Computed values

| formula | system | functional | remark | weakest principal component of the ¹H hyperfine interaction [MHz] | median-magnitude eigenvalue of A(¹H) [MHz] | largest-magnitude eigenvalue of A(¹H) [MHz] |
|---|---|---|---|---|---|---|
| 4H-SiC | Ti_Si–Hᵢ, 4H polytype, charge 0, spin 1/2, on the quasi-cubic site of Si, about Cs symmetry, nucleus: H with 1 C at 1.12 Å and 1 Ti at 1.78 Å, part of the defect, 1.78 Å from the atom with the most spin | HSE06 | this charge is never the stable one | -13.6 | -17.0 | 30.2 |
| h-BN | O_N–Hᵢ, at the measured lattice, charge +1, spin 1/2, about Cs symmetry, nucleus: H with 1 B at 1.35 Å, part of the defect and with the most spin | HSE06 | - | 734 | 736 | 775 |